DFT results

Task: estimate the vdW-DF2 result for I substituting for Te (4-fold site) in Ir3Te8 (R-3) (1 in 32).
Answer: N(E) within ~0.4 eV of EF 0.294 states/eV per atom

Task: estimate the DFT (LDA) result for Sc4Sn2S7N (Immm) (far pair) (remark: doubtful: the average over energy may be far from the value at the Fermi level itself, and can even change the other way).
Answer: N(E) within ~0.4 eV of EF 0.262 states/eV per atom

Task: estimate the DFT-HSE06 result for an As-for-Sn substitution (As_Sn) in A15 SnV3 (on 1 of 8 sublattice sites).
Answer: N(E) within ~0.4 eV of EF 0.786 states/eV per atom

Task: estimate the DFT-r2SCAN result for Cd substituting for V in rutile VO2 (P42/mnm) (1 in 8).
Answer: N(E) within ~0.4 eV of EF 0.233 states/eV per atom, spin polarisation near the Fermi level 96.22 %, net spin magnetic moment per cell 5 μ_B and maximum atom-resolved spin moment 1.349 μ_B

Q: What does HSE06+D3(BJ) give for VNb3Te8 (R-3m) (remark: not the ground state)?
A: The N(E) within ~0.4 eV of EF is 0.285 states/eV per atom, the spin polarisation near the Fermi level is 2.72 % and the maximum atom-resolved spin moment is 2.414 μ_B.

Task: estimate the DFT-r2SCAN result for a Sc-for-Ti substitution (Sc_Ti) (site 1 of 2) in Ti3TaC4 (Cmmm) (on 1 of 12 sublattice sites).
Answer: N(E) within ~0.4 eV of EF 0.198 states/eV per atom

Task: estimate the DFT (LDA) result for GaB3N2P2 (Cm).
Answer: N(E) within ~0.4 eV of EF 0.101 states/eV per atom

Task: estimate the DFT-PBEsol result for a neutral vacancy on the Te sublattice (V_Te) in Ga2Sc5Te (Fmmm) (supercell size: 32 atoms).
Answer: N(E) within ~0.4 eV of EF 1.221 states/eV per atom